Computed values

| Compound | Space group | System | Functional | Remark | Result |
|---|---|---|---|---|---|
| O vacancy near the interface of m-ZrO₂(001) on a-SiO₂ | - | layer: amorphous SiO₂, distance from interface 1: 4.9 Å, bonded atoms: 2 Si | HSE06 | one site in one model; shallow levels aren't counted | lowest-energy charge state with the Fermi level at the valence-band maximum of monoclinic ZrO₂ 2 e; most stable charge state with the Fermi level at the conduction-band minimum of monoclinic ZrO₂ 0.00 e |
| Al substituting for Co at the Σ11 (113)[1-10] symmetric tilt grain boundary in fluorite CoSi2 | - | substituting on the most compressed Co site, one solute atom per 0.94 nm² | r2SCAN | not checked against measurements; the solute relaxes over 1 Å off that site | segregation energy relative to a substitutional site in bulk CoSi₂ (negative = favorable segregation) 0.71 eV |
| amorphous InGaZnO4 (cooled at 3 K/ps) | - | Ga atom (bonded to 4 O; 3.50 Å from the defect) at an O vacancy (charge 0; the missing O was bonded to 1 In, 1 Ga and 1 Zn; nearest metals Ga at 1.5 Å, Zn at 1.8 Å, In at 1.8 Å, In at 3.4 Å and Zn at 3.4 Å) | LAK on r2SCAN geometries | such values missed their lab check; a learned potential made the glass | C_Q (e²qQ/h) of ⁷¹Ga 15.3 MHz |
| W at the Σ3 (111)[1-10] symmetric tilt grain boundary in fcc Cu | - | substituting for Cu 2.1 Å from the boundary plane, one solute atom per 0.66 nm² | r2SCAN | this method missed its lab check | E_seg relative to a substitutional site in bulk Cu (negative if bound) -0.03 eV |
| decomposition of surface-bound MoOF₂ to surface-bound MoOF and fluorine adatom on Mo(111) | - | - | rev-vdW-DF2 | this method missed its lab check | Ea from the adsorbed reactant 0.23 eV |
| the gas-phase dissociative ionization e⁻ + VBr → V⁺ + Br + 2 e⁻ | - | - | r2SCAN-D4//ωB97X-D3(BJ) | not checked against measurements; includes a large, rough spin-orbit shift | 0 K thermochemical threshold energy 10.72 eV |
| gas-phase dissociative electron attachment e⁻ + GaH2(NHMe) → GaH2 + NHMe⁻ | - | - | PBE0-D3(BJ)//ωB97X-D3(BJ) | not checked against measurements | 0 K thermochemical threshold energy 3.27 eV |
| CCHCHCCHC(ads) on Ru(101̄1) | - | - | r2SCAN+rVV10//rev-vdW-DF2 | the same calculation in rev-vdW-DF2 missed its lab check | ΔE_form (ref. CH₄(g) and H₂(g)) 4.91 eV |
| gaseous HfHF2⁺ | - | cation of: difluorohydridohafnium | ωB97M-V//ωB97X-D3(BJ) | - | multiplicity of the most stable spin state 1 |
| Rh₂Ge | Pnma | r2SCAN-relaxed structure, b < a < c | r2SCAN + SOC | - | product of bulk resistivity and electron mean free path for current along a, with constant mean free path 16.3 ×10⁻¹⁶ Ω m²; product of bulk resistivity and electron mean free path for current along b, with constant mean free path 16.0 ×10⁻¹⁶ Ω m²; c-axis ρ₀λ figure of merit in the constant-mean-free-path approximation 13.8 ×10⁻¹⁶ Ω m²; resistivity-mean free path product ρλ in the constant-λ approximation (from the orientationally averaged conductivity) 15.3 ×10⁻¹⁶ Ω m² |
| aqueous species Cu(OH)₄⁻ | - | square-planar geometry, singlet state | ωB97M-V/SMD//B3LYP-D4 with no outer waters | - | Cu IAO atomic charge 1.54 e; mean IAO partial charge on the OH ligands -0.64 e; intrinsic atomic orbital (IAO) charge of the most positive hydrogen 0.384 e |
| gas-phase reaction Ti(NEtMe)4 + H2O → Ti(NEtMe)3(OH) + HNEtMe | - | - | PBE0-D3(BJ) | not checked against measurements; the barrier from the reactants' complex may be much higher | apparent enthalpy barrier of the single step at 298 K, relative to infinitely separated reactants 2.6 kJ/mol; single-step activation entropy from isolated reactants at T = 298 K, p = 1 bar -187 J/(mol K) |
| hydroxylated (0001) face of hexagonal La₂O₃ at an areal OH density of 10.0 nm⁻² | - | reaction SiMe3(NMe2) → SiMe3* + NMe2* (with further changes of bonds; SiMe3(NMe2) = (dimethylamino)trimethylsilane), A = 1.20 nm² per cell | r2SCAN+rVV10 | other bonds change too; the slab has a lower form; the surface has many forms, and lower ones may exist | Si–O bond length of the newly formed bond in the product 1.62 Å; N–La bond length of the newly formed bond in the product 2.85 Å |
| gaseous CH2BrI | - | name: bromoiodomethane | binary-encounter-Bethe (BEB) theory on Hartree-Fock orbitals with an ωB97M-V threshold | not checked against measurements | electron-impact total ionization cross section (TICS) at 10 eV 0.0902 Å²; electron-impact total ionization cross section (TICS) at 12 eV 1.03 Å²; electron-impact total ionization cross section (TICS) at 15 eV 2.96 Å²; electron-impact total ionization cross section (TICS) at 20 eV 5.87 Å²; electron-impact total ionization cross section (TICS) at 30 eV 9.32 Å²; electron-impact total ionization cross section (TICS) at 50 eV 11.6 Å² |
| dried a-SiO₂ with strained, exposed Si atoms and 1.4 free OH groups per nm² | - | N atom (bonded to 2 H and N) of intact adsorbed N2H4, θ = 0.69 nm⁻² | r2SCAN+rVV10 | one small patch, and a learned potential made the glass; the surface is metastable, as it has a lower form | d_N-H 1.02 Å; bond distance R(N–N) 1.46 Å; height h above the top non-H atom of the adsorbate-free slab 0.5 Å |
| Li₂PtGa | F4̄3m | - | RPBE | not checked against measurements | spin-summed Fermi surface area 33.9 Å⁻²; mean Fermi velocity vF 9.25 ×10⁵ m/s; g(EF), electronic density of states per atom at the Fermi level 0.361 states/(eV atom) |
| pristine W(110) | - | tetrakis(tert-butoxo)hafnium adsorbed on a full inhibitor layer of trimethoxy(propyl)silane (bound by Si(nPr)(OMe)3 → SiC5H13O2* + CH2O* + ½ H2; 2.0 per nm²), less one molecule per cell,, 1.48 nm² supercell, gas pressure 10 Pa | transition-state theory on rev-vdW-DF2//r2SCAN+rVV10 | not checked against measurements; the reference layer relaxed to a lower form; with estimated vibrations | log₁₀ of the equilibrium fractional surface coverage of the undissociated molecule at 250 °C, reactions excluded -7.5 |
| isolated neutral Cu–Ag diatomic system | - | lowest state found, referenced to the free atoms | scalar-relativistic LDA | not checked against measurements | interatomic potential at 0.3 Å 8546.3 eV; interatomic potential at 0.35 Å 5736.1 eV; interatomic potential at 0.4 Å 3980.8 eV; interatomic potential at 0.45 Å 2866.2 eV; interatomic potential at 0.5 Å 2074.0 eV; interatomic potential at 0.6 Å 1080.7 eV |
| amorphous InGaO_x (In/Ga = 1/1) | - | Ga atom (bonded to 4 O; 2.83 Å from the defect) at an O vacancy holding one H (charge +1; as H on metal; the missing O was bonded to 1 In and 2 Ga; nearest metals Ga at 1.8 Å, Ga at 2.2 Å, In at 2.5 Å, Ga at 2.8 Å and In at 3.6 Å) | r2SCAN | not checked against measurements; a learned potential made the glass; without the cell's charged background, about 0.2 eV higher per unit of positive charge; with the core hole its sign may differ | initial-state ΔBE(Ga 1s) vs. the Ga mean in the defect-free film 0.17 eV; change in the atom's initial-state Ga 1s binding energy on introducing the defect 0.03 eV |
| clean RuAl(110) | - | surface Ru atom (bonded to 6 Al and 4 Ru, and to N of the adsorbate; 0.3 Å above the adsorbate-free surface's top heavy atom; one of 2 alike) beside intact adsorbed Ti(NMe2)4, θ = 1.00 nm⁻² | r2SCAN ΔSCF on r2SCAN+rVV10 geometries | its lab check passed, but had no case like this; its calibration, in a metal, may not carry over | Ru 3d5/2 BE (vs. EF, one-point calibration to experiment) 279.00 eV |
| β-phase Si₃N₄ (101̄0) surface functionalized with NH₂ at 4.5 groups/nm² and NH at 4.5 groups/nm² | - | etch step (*N)3Si(NH2) + HF(g) + HF(g) → (*N)2SiF(NH2) + *NH + HF(g) (HF breaking the Si-N back bond, with a second HF as the proton's relay), simulation cell of 1.32 nm² | HSE06-D3(BJ)//r2SCAN+rVV10 | r2SCAN+rVV10 missed its lab check on barriers; a higher saddle may lie on the way; a lower path may exist; the saddle covers only a later part of the step; the saddle covers only part of the step | Ea,rev (from adsorbed products) 1.47 eV |
| gas-phase reaction Sb(NEt2)3 + NH3 → Sb(NH2)(NEt2)2 + HNEt2 | - | - | r2SCAN-D4//PBE0-D3(BJ) | not checked against measurements | ΔH_298K for the reaction -1.5 kJ/mol |
| (Al, Ta) co-doped SrHfO₃ perovskite (1 Al and 1 Ta on Hf sites per 8 f.u.) | - | most stable configuration found, fully relaxed, P1̄ symmetry, pseudocubic a ≤ b ≤ c | r2SCAN+rVV10 | this method missed its lab check | ω_soft (E ∥ a) 208 1/cm; soft phonon frequency for polarization along b 74 1/cm; polar soft-mode frequency ωSM along c 74 1/cm; a-axis soft-mode contribution normalized to the a-axis ionic dielectric constant 0.10; soft-mode share of the b-axis lattice permittivity 0.22; proportion of the ionic dielectric response along c arising from the soft phonon 0.12 |
| single W atom on freestanding h-BN monolayer with a 21.8° tilt grain boundary of pentagon-heptagon (5-7) pairs containing B-B bonds | - | - | rev-vdW-DF2 on r2SCAN+rVV10 geometries | the same calculation in r2SCAN+rVV10 missed its lab check | maximum binding energy over all sites, relative to the free atom (positive = bound) 1.03 eV; energy at the penetration transition state, referenced to the free atom -0.04 eV; energy relative to an adatom on the pristine sheet at its deepest site -0.68 eV; transition-state energy for passing through the sheet, relative to an adatom on the pristine sheet 0.31 eV |